DFT results

Within ωB97M-V/SMD//B3LYP-D4, Si–N bond cleavage by HF together with H₃O⁺ in the silicon nitride cluster model Si(NH₂)₃-NHSi(NH₂)₃ in aqueous solution (3 additional explicit water molecules, 1 M preassociated etchant, alternative associative pathway, not the lowest path found) (remark: this method missed its lab check; ωB97M-V's Si-N barriers are far below those from measured etch rates) is found to have a ΔG‡ at 25 °C (maximum rise in G from the reactants or any prior minimum) of 59.9 kJ mol⁻¹.
the aqueous cleavage of the Si-Si bond of Si(SiH3)F2-SiH3 (a cluster model of silicon) by acid hydrolysis with H3O⁺ (3 further explicit waters, etchant at 1 mol/L, direct path with no adduct) was studied in DLPNO-CCSD(T)/CBS//B3LYP-D4 plus ωB97M-V/SMD solvation (remark: this method missed its lab check; probably too high, as the hydronium must stay beside the bond), where its ΔG‡ at 25 °C (maximum rise in G from the reactants or any prior minimum) equals 165.4 kJ mol⁻¹ and its log10 of the pseudo-first-order Eyring rate constant per bond in s⁻¹ at 25 °C and 1 mol/L etchant equals -16.2.
Within ωB97M-V/SMD//B3LYP-D4, acid hydrolysis of the Si–O bond in the SiO₂ cluster model Si(OSiH₃)(OH)F-OSiH₃ by aqueous H₃O⁺ (associative attack at 1 molar etchant, with 3 more water molecules included explicitly) (remark: this method missed its lab check; probably too high, as the hydronium must stay beside the bond) is found to have a ΔG‡ at 25 °C (maximum rise in G from the reactants or any prior minimum) of 83.0 kJ mol⁻¹, a log10 of the pseudo-first-order Eyring rate constant per bond in s⁻¹ at 25 °C and 1 mol/L etchant of -1.8 and a log10 k_Eyring (second order, per bond, k in L mol⁻¹ s⁻¹, dilute limit, 25 °C) of -1.8.
Within LC-ωPBE-D3(BJ)/SMD//B3LYP-D4, the aqueous cleavage of the Ga-O bond of Ga(OH)2(H2O)-OSi(OH)3 (a cluster model of a silicate of Ga) by OH⁻ (3 further explicit waters, etchant at 1 mol/L, hydrolysis) (remark: this method missed its lab check; the metal has fewer neighbors than in many solids, so may react far more easily than its film; the metal may hold too few waters; ωB97M-V's barriers on metals are below measured ones; forms with a further bridge, which can be much lower, were left out) is found to have a ΔG‡ at 25 °C (maximum rise in G from the reactants or any prior minimum) of 63.5 kJ mol⁻¹ and a log10 of the pseudo-first-order Eyring rate constant per bond in s⁻¹ at 25 °C and 1 mol/L etchant of 1.7.
aqueous Si-Ge scission with HF as the etching species (SiH₃-GeH₃ cluster for SiGe) (extra explicit waters: 3, etchant: 1 M, mechanism: associative, path: alternative to the lowest found) was studied in PBE0-D3(BJ)/SMD//B3LYP-D4 (remark: this method missed its lab check; rough, as a constrained structure stands in for a saddle; ωB97M-V's barriers for Ge and SiGe are far above those from measured etch rates), where its ΔG‡ at 25 °C (maximum rise in G from the reactants or any prior minimum) equals 93.4 kJ mol⁻¹.
Si–C bond cleavage by H₃PO₄ in the low-k organosilicate cluster model Si(OSiH₃)₃-CH₃ in aqueous solution (3 additional explicit water molecules, 1 M etchant, direct pathway without adduct formation) was studied in r²SCAN-D4/SMD//B3LYP-D4 (remark: this method missed its lab check), where its ΔG‡ at 25 °C (maximum rise in G from the reactants or any prior minimum) equals 175.5 kJ mol⁻¹ and its log10 of the pseudo-first-order Eyring rate constant per bond in s⁻¹ at 25 °C and 1 mol/L etchant equals -18.0.
Within LC-ωPBE-D3(BJ)/SMD//B3LYP-D4, the aqueous cleavage of the As-O bond of As(OH)2-OAs(OH)2 (a cluster model of the native oxide of a III-V compound of As) by HF2⁻ (3 additional explicit water molecules, 1 M etchant, direct pathway without adduct formation) (remark: this method missed its lab check) is found to have a ΔG‡ at 25 °C (maximum rise in G from the reactants or any prior minimum) of 66.5 kJ mol⁻¹ and a log10 of the pseudo-first-order Eyring rate constant per bond in s⁻¹ at 25 °C and 1 mol/L etchant of 1.2.
the aqueous cleavage of the Si-B bond of Si(OH)3-BH3⁻ (a cluster model of boron-doped silicon) by water (3 additional explicit water molecules, pure water, direct pathway without an adduct, not the lowest path found) was studied in r²SCAN-D4/SMD//B3LYP-D4 (remark: this method missed its lab check), where its ΔG‡ at 25 °C (maximum rise in G from the reactants or any prior minimum) equals 115.9 kJ mol⁻¹.
the hydrolysis of the Si–N linkage of the Si(OH)₂-NH moiety in a ring-shaped silicon nitride model cluster, Si(OH)₂NH(SiH₂NH)₃, in water with H₃O⁺ acting as the acid (extra explicit waters: 3, etchant: 1 M, mechanism: associative, path: alternative to the lowest found) was studied in r²SCAN-D4/SMD//B3LYP-D4 (remark: this method missed its lab check; ωB97M-V's Si-N barriers are far below those from measured etch rates), where its ΔG‡ at 25 °C (maximum rise in G from the reactants or any prior minimum) equals 54.6 kJ mol⁻¹.
the aqueous cleavage of the Si-O bond of Si(OSiH3)3-OH (a cluster model of SiO2) by HO2⁻ (keeping its O-O bond) (3 further explicit waters, etchant at 1 mol/L, associative path) was studied in ωB97M-V/SMD//B3LYP-D4 (remark: this method missed its lab check), where its ΔG‡ at 25 °C (maximum rise in G from the reactants or any prior minimum) equals 74.6 kJ mol⁻¹, its log10 of the pseudo-first-order Eyring rate constant per bond in s⁻¹ at 25 °C and 1 mol/L etchant equals -0.3 and its log10 k_Eyring (second order, per bond, k in L mol⁻¹ s⁻¹, dilute limit, 25 °C) equals 2.8.
Within ωB97M-V/SMD//B3LYP-D4, the Al–O scission reaction between NH₃ and a water-solvated aluminum silicate cluster (Al(OH)₂(H₂O)-OSi(OH)₃) (pathway with the entering group first bound to the metal, at 1 M etchant with 3 more explicit waters) (remark: this method missed its lab check; the metal has fewer neighbors than in many solids, so may react far more easily than its film; the metal may hold too few waters; ωB97M-V's barriers on metals are below measured ones; forms with a further bridge, which can be much lower, were left out) is found to have a ΔG‡ at 25 °C (maximum rise in G from the reactants or any prior minimum) of 57.1 kJ mol⁻¹ and a log10 of the pseudo-first-order Eyring rate constant per bond in s⁻¹ at 25 °C and 1 mol/L etchant of 2.8.
aqueous Si-O scission with HF as the etching species (Si(OH)₃-OSiH₃ cluster for SiO₂) (1 further explicit water, etchant at 1 mol/L, associative path) was studied in ωB97M-V/C-PCM//B3LYP-D4 (remark: this method missed its lab check), where its ΔG‡ at 25 °C (maximum rise in G from the reactants or any prior minimum) equals 80.8 kJ mol⁻¹ and its log10 of the pseudo-first-order Eyring rate constant per bond in s⁻¹ at 25 °C and 1 mol/L etchant equals -1.4.
Within r²SCAN-D4/SMD//B3LYP-D4, Si–C bond cleavage in the SiC or SiCO cluster model Si(OH)₃-CH₂CH₂SiH₃ by HF₂⁻ in aqueous solution (3 additional explicit water molecules, 1 M etchant, direct pathway without adduct formation) (remark: this method missed its lab check) is found to have a ΔG‡ at 25 °C (maximum rise in G from the reactants or any prior minimum) of 143.0 kJ mol⁻¹ and a log10 of the pseudo-first-order Eyring rate constant per bond in s⁻¹ at 25 °C and 1 mol/L etchant of -12.3.
Within PBE0-D3(BJ)/SMD//B3LYP-D4, the Si-N cleavage reaction in the SiN_x wet etch by aqueous H₃PO₄ (model cluster Si(NHSiH₃)F₂-NHSiH₃) (extra explicit waters: 3, etchant: 1 M, mechanism: associative, path: alternative to the lowest found) (remark: this method missed its lab check; ωB97M-V's Si-N barriers are far below those from measured etch rates) is found to have a ΔG‡ at 25 °C (maximum rise in G from the reactants or any prior minimum) of 35.8 kJ mol⁻¹.
the aqueous-phase oxidation of GeH₂(OH)-TeGeH₃ (a model cluster for GeTe) with H₂O₂ at the Ge-Te bond (3 additional explicit water molecules, 1 M etchant, stepwise oxidation) was studied in ωB97M-V/SMD//B3LYP-D4 (remark: this method missed its lab check; B3LYP-D4 and ωB97M-V disagree, so the saddle may be misplaced; probably too high, as this functional overestimates saddles with a long O-O bond), where its ΔG‡ at 25 °C (maximum rise in G from the reactants or any prior minimum) equals 121.7 kJ mol⁻¹, its log10 of the pseudo-first-order Eyring rate constant per bond in s⁻¹ at 25 °C and 1 mol/L etchant equals -8.5 and its log10 k_Eyring (second order, per bond, k in L mol⁻¹ s⁻¹, dilute limit, 25 °C) equals -8.5.
Within DLPNO-CCSD(T)/CBS//B3LYP-D4 plus ωB97M-V/SMD solvation, the scission of the Si-N bond of Si(NHSiH₃)₂F-NHSiH₃ (a Si3N4 model cluster) by OH⁻ in aqueous solution (associative attack at 1 molar etchant, with 3 more water molecules included explicitly) (remark: this method missed its lab check; ωB97M-V's Si-N barriers are far below those from measured etch rates) is found to have a ΔG‡ at 25 °C (maximum rise in G from the reactants or any prior minimum) of 58.0 kJ mol⁻¹ and a log10 of the pseudo-first-order Eyring rate constant per bond in s⁻¹ at 25 °C and 1 mol/L etchant of 2.6.
breaking of the Ga–O bond in the Ga₂O₃ model compound Ga(OH)₂(H₂O)-OGa(OH)₂(H₂O) by ethanoic acid under aqueous conditions (pathway with the entering group first bound to the metal, at 1 M etchant with 3 more explicit waters) was studied in LC-ωPBE-D3(BJ)/SMD//B3LYP-D4 (remark: this method missed its lab check; the metal has fewer neighbors than in many solids, so may react far more easily than its film; the metal may hold too few waters; ωB97M-V's barriers on metals are below measured ones; forms with a further bridge, which can be much lower, were left out), where its ΔG‡ at 25 °C (maximum rise in G from the reactants or any prior minimum) equals 42.5 kJ mol⁻¹ and its log10 of the pseudo-first-order Eyring rate constant per bond in s⁻¹ at 25 °C and 1 mol/L etchant equals 5.4.
Within PBE0-D3(BJ)/SMD//B3LYP-D4, Si–Si bond cleavage by water in the Si cluster model SiH₂(OH)-SiH₂OH in the aqueous phase (microsolvated by 3 additional waters, in pure water, associative channel, not the lowest located) (remark: this method missed its lab check) is found to have a ΔG‡ at 25 °C (maximum rise in G from the reactants or any prior minimum) of 108.6 kJ mol⁻¹.
Within ωB97M-V/C-PCM//B3LYP-D4, H₂O₂-mediated oxidation of the Si–Si bond of Si(GeH₃)₂(OH)-SiH₃ (a molecular model of SiGe) in water (explicit solvation by 3 extra H2O, etchant conc. 1 M, nonconcerted oxidation, alternate mechanism to the lowest found) (remark: this method missed its lab check) is found to have a ΔG‡ at 25 °C (maximum rise in G from the reactants or any prior minimum) of 114.3 kJ mol⁻¹.
the aqueous cleavage of the Ge-Sn bond of GeH2(OH)-SnH3 (a cluster model of GeSn) by water (3 further explicit waters, in pure water, an alternative to the lowest path found, direct path with no adduct) was studied in r²SCAN-D4/SMD//B3LYP-D4 (remark: this method missed its lab check), where its ΔG‡ at 25 °C (maximum rise in G from the reactants or any prior minimum) equals 104.2 kJ mol⁻¹.
Within r²SCAN-D4/SMD//B3LYP-D4, aqueous In-Sb scission with HCl as the etching species (In(OH)₂(H₂O)-SbH₂ cluster for InSb) (+3 explicit H2O, 1 M etchant in already associated form, alternative to the lowest route found, entering ligand binds the metal first) (remark: this method missed its lab check; the vibrations don't confirm a saddle; the metal has fewer neighbors than in many solids, so may react far more easily than its film; the metal may hold too few waters; ωB97M-V's barriers on metals are below measured ones) is found to have a ΔG‡ at 25 °C (maximum rise in G from the reactants or any prior minimum) of 133.5 kJ mol⁻¹.
the aqueous cleavage of the Ge-O bond of Ge(OH)3-OSiH3 (a cluster model of SiGe's oxide) by HF (3 further explicit waters, etchant at 1 mol/L, associative path) was studied in PBE0-D3(BJ)/SMD//B3LYP-D4 (remark: this method missed its lab check), where its ΔG‡ at 25 °C (maximum rise in G from the reactants or any prior minimum) equals 34.8 kJ mol⁻¹ and its log10 of the pseudo-first-order Eyring rate constant per bond in s⁻¹ at 25 °C and 1 mol/L etchant equals 6.7.
the cleavage of the Ge–Ge bond in GeH₂(OH)-GeH₃ (Ge cluster model) by HF in aqueous solution (extra explicit waters: 3, etchant: 1 M, mechanism: direct (no adduct), path: alternative to the lowest found) was studied in r²SCAN-D4/SMD//B3LYP-D4 (remark: this method missed its lab check; ωB97M-V's barriers for Ge and SiGe are far above those from measured etch rates), where its ΔG‡ at 25 °C (maximum rise in G from the reactants or any prior minimum) equals 135.1 kJ mol⁻¹.
the aqueous cleavage of the Si-N bond of Si(OH)2-NH in the ring Si(OH)2NH(SiH2NH) (a cluster model of silicon nitride) by HF with H3O⁺ (3 additional explicit water molecules, 1 M preassociated etchant, alternative associative pathway, not the lowest path found) was studied in ωB97M-V/SMD//B3LYP-D4 (remark: this method missed its lab check; rough, as a constrained structure stands in for a saddle; ωB97M-V's Si-N barriers are far below those from measured etch rates), where its ΔG‡ at 25 °C (maximum rise in G from the reactants or any prior minimum) equals 15.3 kJ mol⁻¹.
the aqueous cleavage of the Si-O bond of SiF3-OAs(OH)2 (a cluster model of arsenic-doped oxide) by water (neat H₂O, associative path, 3 added explicit H₂O) was studied in ωB97M-V/C-PCM//B3LYP-D4 (remark: this method missed its lab check), where its ΔG‡ at 25 °C (maximum rise in G from the reactants or any prior minimum) equals 28.8 kJ mol⁻¹ and its log10 of the reaction rate per bond in 1/s from the Eyring equation for pure water at 25 °C equals 7.8.
Within r²SCAN-D4/SMD//B3LYP-D4, the aqueous oxidation of the Si-Si bond of Si(OH)3-SiH3 (a cluster model of silicon) by Br2 (3 further explicit waters, etchant at 1 mol/L, one-step oxidation) (remark: this method missed its lab check) is found to have a ΔG‡ at 25 °C (maximum rise in G from the reactants or any prior minimum) of 38.3 kJ mol⁻¹ and a log10 of the pseudo-first-order Eyring rate constant per bond in s⁻¹ at 25 °C and 1 mol/L etchant of 6.1.
Within ωB97M-V/SMD//B3LYP-D4, the wet-etch step in which aqueous HF and H₃O⁺ together break the Ge-O bond of the SiGe oxide model GeF₃-OSiH₃ (3 additional explicit water molecules, 1 M preassociated etchant, alternative associative pathway, not the lowest path found) (remark: this method missed its lab check; rough, as a constrained structure stands in for a saddle; the vibrations don't confirm a saddle) is found to have a ΔG‡ at 25 °C (maximum rise in G from the reactants or any prior minimum) of 42.7 kJ mol⁻¹.
the aqueous cleavage of the Si-O bond of Si(OSiH3)2F-OSiH3 (a cluster model of SiO2) by HF2⁻ (3 further explicit waters, etchant at 1 mol/L, an alternative to the lowest path found, associative path) was studied in LC-ωPBE-D3(BJ)/SMD//B3LYP-D4 (remark: this method missed its lab check), where its ΔG‡ at 25 °C (maximum rise in G from the reactants or any prior minimum) equals 48.7 kJ mol⁻¹.
the aqueous oxidation of the Si-Si bond of Si(SiH3)F2-SiH3 (a cluster model of silicon) by peracetic acid with HF (3 extra explicit H2O, preassociated etchant at 1 mol/L, multistep oxidation) was studied in PBE0-D3(BJ)/SMD//B3LYP-D4 (remark: this method missed its lab check), where its ΔG‡ at 25 °C (maximum rise in G from the reactants or any prior minimum) equals 49.6 kJ mol⁻¹ and its log10 of the reaction rate per bond in 1/s from the Eyring equation at 25 °C with the preassociated etchant complex at 1 M equals 4.1.
the aqueous cleavage of the Si-N bond of Si(NH2)3-NHSi(NH2)3 (a cluster model of silicon nitride) by water (helped by H3PO4) (3 further explicit waters, etchant at 1 mol/L, an alternative to the lowest path found, associative path) was studied in ωB97M-V/SMD//B3LYP-D4 (remark: this method missed its lab check; ωB97M-V's Si-N barriers are far below those from measured etch rates), where its ΔG‡ at 25 °C (maximum rise in G from the reactants or any prior minimum) equals 41.3 kJ mol⁻¹.
the aqueous oxidation of the Si-As bond of SiH2(OH)-AsH2 (a cluster model of arsenic-doped silicon) by H2O2 (explicit solvation by 3 extra H2O, etchant conc. 1 M, nonconcerted oxidation, alternate mechanism to the lowest found) was studied in r²SCAN-D4/SMD//B3LYP-D4 (remark: this method missed its lab check), where its ΔG‡ at 25 °C (maximum rise in G from the reactants or any prior minimum) equals 65.4 kJ mol⁻¹.
the reaction of NH₂OH, via its O atom, with the SiO₂ cluster model Si(OH)F₂-OSiH₃ that breaks the Si–O bond in aqueous solution (associative attack at 1 molar etchant, with 3 more water molecules included explicitly) was studied in ωB97M-V/SMD//B3LYP-D4 (remark: this method missed its lab check), where its activation free energy at 25 °C (largest rise from the reactants or any earlier minimum, on or off the pathway) equals 64.0 kJ mol⁻¹, its log10 of the pseudo-first-order Eyring rate constant per bond in s⁻¹ at 25 °C and 1 mol/L etchant equals 1.6 and its log10 k_Eyring (second order, per bond, k in L mol⁻¹ s⁻¹, dilute limit, 25 °C) equals 2.8.